Cd2Zn3O5 in Cm, +2.4% uniaxial strain along [100], other dimensions held / DFT-HSE06 / lowest optical phonon at the zone centre (negative if imaginary) 66.80 cm⁻¹
AsP3 in R3 / DFT-r2SCAN / volume 20.7 Å³ per atom
orthorhombic PtGe2 in Pnnm, +2.4% [001] uniaxial strain / r2SCAN+SOC / density of states within about 0.2 eV of the Fermi level 0.400 states/eV per atom
monoclinic MnCoP4 in P2/m, at the lattice parameters of MnRuP4 / AM05 / density of states within about 0.2 eV of the Fermi level 0.414 states/eV per atom / spin polarisation near the Fermi level -51.92 % / largest spin moment on one atom 0.599 μB